Calculated properties

adsorbed ZnCl on Ru(0001) with preadsorbed Zn at 15.7 atoms/nm² (simulation cell of 1.02 nm² in the surface plane) was studied in optB88-vdW//rev-vdW-DF2 (remark: the same calculation in rev-vdW-DF2 missed its lab check on clean surfaces; an adsorbed state may be short-lived), where its change in E_ads with respect to the pristine surface (positive = less strongly bound) equals 0.79 eV.
the Ni(CH2CHCH2)2 adsorbate on the NiSi(111) slab with mixed Ni–Si termination and a pre-existing Ni adlayer of 7.8 atoms/nm² (simulation cell of 1.16 nm² in the surface plane) was studied in rev-vdW-DF2 (remark: this method missed its lab check on clean surfaces; an adsorbed state may be short-lived; it binds differently on the clean surface), where its change in E_ads with respect to the pristine surface (positive = less strongly bound) equals -0.73 eV.
BH3 adsorbed on Mo(110) precovered with 2.3 acac per nm² (1.75 nm² cell, acac: acetylacetonate) was studied in optB88-vdW//rev-vdW-DF2 (remark: the same calculation in rev-vdW-DF2 missed its lab check on clean surfaces; the layer has a lower arrangement that the search missed; the clean surface's cell may differ in width), where its change in E_ads with respect to the pristine surface (positive = less strongly bound) equals 0.08 eV.
Ni(cyclo[C(CHCH3)CHCHCHCH]) adsorbed on Ni-terminated δ-Ni2Si(100) (axes b < a < c) precovered with 15.3 Si per nm² (simulation cell of 1.05 nm² in the surface plane) was studied in RPBE//rev-vdW-DF2 (remark: the same calculation in rev-vdW-DF2 missed its lab check on clean surfaces; it binds differently on the clean surface), where its change in E_ads with respect to the pristine surface (positive = less strongly bound) equals 0.46 eV.
COOH adsorbate on Ir(111) predosed with 1.9 hfac per square nanometre (1.61 nm² cell, hfac: hexafluoroacetylacetonate) was studied in rev-vdW-DF2 (remark: this method missed its lab check on clean surfaces; the clean surface's cell may differ in width), where its change in E_ads with respect to the pristine surface (positive = less strongly bound) equals 0.13 eV.
Within optB88-vdW//rev-vdW-DF2, Al(C2H5)3* on Al-terminated θ-CuAl2(001) with 1.1 hfac/nm² (1.83 nm² cell, hfac: hexafluoroacetylacetonate) (remark: the same calculation in rev-vdW-DF2 missed its lab check on clean surfaces; the surface itself rearranges; the clean surface's cell may differ in width) is found to have a change in E_ads with respect to the pristine surface (positive = less strongly bound) of -0.34 eV.
Within optB88-vdW//rev-vdW-DF2, SiH3CH3 adsorbed on Si-terminated C54-TiSi2(111) precovered with 5.9 I per nm² (1.36 nm² cell) (remark: the same calculation in rev-vdW-DF2 missed its lab check on clean surfaces; the layer has a lower arrangement that the search missed; it binds differently on the clean surface) is found to have a change in E_ads with respect to the pristine surface (positive = less strongly bound) of -0.02 eV.
the TaF5 adsorbate on the Si termination of TaSi2(10-12) with an existing N(CH3)2 adlayer (3.9 N(CH3)2 nm⁻²) (simulation cell of 1.53 nm² in the surface plane) was studied in RPBE//rev-vdW-DF2 (remark: the same calculation in rev-vdW-DF2 missed its lab check on clean surfaces; it binds differently on the clean surface), where its change in E_ads with respect to the pristine surface (positive = less strongly bound) equals 0.11 eV.
SiH2I adsorbed on Co/Si-terminated CoSi(100) precovered with 2.6 acac per nm² (1.56 nm² cell, acac: acetylacetonate) was studied in r²SCAN+rVV10//rev-vdW-DF2 (remark: the same calculation in rev-vdW-DF2 missed its lab check on clean surfaces; the slab's lower magnetic state isn't used; the clean surface's cell may differ in width), where its change in E_ads with respect to the pristine surface (positive = less strongly bound) equals 1.60 eV.
Within r²SCAN+rVV10//rev-vdW-DF2, the SiH2Cl2 adsorbate on the Si termination of Mo3Si(110) with an existing N(CH3)2 adlayer (3.7 N(CH3)2 nm⁻²) (simulation cell of 1.35 nm² in the surface plane) (remark: the same calculation in rev-vdW-DF2 missed its lab check on clean surfaces; the layer rearranges into a higher form than its reference, and a lower one may exist; an adsorbed state may be short-lived; the search may have missed a lower arrangement of the layer) is found to have a change in E_ads with respect to the pristine surface (positive = less strongly bound) of 0.23 eV.
Within r²SCAN+rVV10//rev-vdW-DF2, Al(CH3)3 adsorbed on the (111) face of rhodium with an existing adlayer of 1.9 acac/nm² (1.57 nm² cell, acac: acetylacetonate) (remark: the same calculation in rev-vdW-DF2 missed its lab check on clean surfaces; an adsorbed state may be short-lived; the slab's lower magnetic state isn't used; the clean surface's cell may differ in width) is found to have a change in E_ads with respect to the pristine surface (positive = less strongly bound) of 0.36 eV.
Within optB88-vdW//rev-vdW-DF2, PF3 on Al/Rh-terminated RhAl(110) with 7.9 preadsorbed P atoms/nm² (simulation cell of 1.01 nm² in the surface plane) (remark: the same calculation in rev-vdW-DF2 missed its lab check on clean surfaces; the layer has a lower arrangement that the search missed; the search may have missed a lower arrangement of the layer; it binds differently on the clean surface) is found to have a change in E_ads with respect to the pristine surface (positive = less strongly bound) of 1.22 eV.
Within RPBE//rev-vdW-DF2, Al(CH3)2Cl adsorbed on Al/Sc-terminated Al3Sc(111) precovered with 2.5 (MeCp) per nm² (simulation cell of 2.03 nm² in the surface plane) (remark: the same calculation in rev-vdW-DF2 missed its lab check on clean surfaces; the surface itself rearranges; the layer rearranges into a higher form than its reference, and a lower one may exist; an adsorbed state may be short-lived; may include a further rebuilding of the surface; the clean surface's cell may differ in width) is found to have a change in E_ads with respect to the pristine surface (positive = less strongly bound) of 1.27 eV.